Computed values

Calculations on the (10-10) facet of ScIn2Al3N6 (space group P31m) (14.8 Å film) with PBE (remark: doubtful: it includes the strain energy of another functional's geometry) yield a surface energy of 1.29 J m⁻².
Calculations on the (0001) surface of hcp Ag (space group P63/mmc) (9.7 Å film) with WC (remark: doubtful: it includes the strain energy of another functional's geometry) yield a surface energy of 0.97 J m⁻². Experimentally, Ag (Fm-3m) has a mean surface energy of 1.14 J/m² (crystal-vapor).
With PET-MAD-S 1.6 (machine-learned potential), we obtain for the (0 1 0) facet of SnGe2Te3 (space group Cm) (8.5 Å film) a surface energy of 0.24 J m⁻².
With PBE, we obtain for the (1 0 0) facet of Nb2CTe (space group Imm2) (9.6 Å film) a surface energy of 0.75 J m⁻².